When a Zn atom (bonded to 4 O; 2.51 Å from the defect) at interstitial H (charge -1; as H on metal; nearest metals Zn at 1.7 Å, Zn at 2.0 Å, Zn at 2.4 Å, Zn at 2.5 Å and Zn at 2.9 Å) in non-crystalline Ga-Zn oxide of metal composition Ga:Zn = 1:5 is calculated with HSE06 on r²SCAN geometries (remark: such values missed their lab check; a learned potential made the glass; usually not the lowest form at this charge), the QCC C_Q for Zn-67 is -22.3 MHz. We ran HSE06 on r²SCAN geometries on a Zn atom (bonded to 4 O; 3.41 Å from the defect) at interstitial H (charge -1; as a hydroxyl; nearest metals Zn at 2.2 Å, Zn at 2.5 Å, Zn at 2.6 Å, In at 2.8 Å and In at 2.9 Å) in non-crystalline In-Zn oxide of metal composition In:Zn = 1:2 (remark: such values missed their lab check; a learned potential made the glass; it may ionize in a larger cell; metals trap two of the electrons, and in HSE06 such forms are almost never as stable as charge +1) and found that its QCC C_Q for Zn-67 is 28.4 MHz. We ran HSE06 on r²SCAN geometries on a Zn atom (bonded to 4 O at 1.89 to 2.04 Å) in amorphous Ga-Zn oxide (Ga:Zn = 1:2) (defect-free, quenched sample 6) (remark: such values missed their lab check; a learned potential made the glass) and found that its QCC C_Q for Zn-67 is -21.4 MHz. We ran HSE06 on r²SCAN geometries on a Zn atom (bonded to 4 O at 1.89 to 2.09 Å) in non-crystalline In-Zn oxide of metal composition In:Zn = 1:5 (quenched, defect-free, sample ID 5) (remark: such values missed their lab check; a learned potential made the glass) and found that its QCC C_Q for Zn-67 is -22.7 MHz.